At the HSE06-D3(BJ)//r2SCAN+rVV10 level, the reaction Si-H* + MoO2Cl2 → Si-MoO2Cl* + HCl (ligand exchange on a hydrogen-ended surface) on Si(111), with one H on each top Si atom (1.15 nm² cell) (remark: not checked against measurements) shows a barrier height referenced to the adsorbed state of 1.39 eV, a ΔE$_{TS}$ with reactants at infinite separation as reference of 0.90 eV, a backward barrier from the adsorbed products of 0.87 eV and a ΔE‡_overall, largest rise from any state to a subsequent one, desorption step included of 1.39 eV.
According to ωB97M-V//r2SCAN+rVV10, the reaction O-Ru(EtCp)* + H2 → O-RuH* + EtCpH (co-reactant's ligand exchange; following O-H* + Ru(EtCp)(dmpd) → O-Ru(EtCp)* + Hdmpd; the grafted Ru is bonded to one O and one OH of the surface; dmpd = 2,4-dimethylpentadienyl) on α-cristobalite SiO$_{2}$(101) terminated by 4.9 non-geminal single silanol groups per nm² (1.63 nm² cell) (remark: r2SCAN+rVV10 missed its lab check on barriers; a higher saddle may lie on the way; a lower path may exist; a spin crossing wasn't calculated; the products lie above the transition state; the reference surface relaxed to a lower form; the saddle covers only part of the step) has a barrier height referenced to the adsorbed state of 0.46 eV, a ΔE$_{TS}$ with reactants at infinite separation as reference of 0.04 eV and a ΔE‡_overall, largest rise from any state to a subsequent one, desorption step included of 3.44 eV.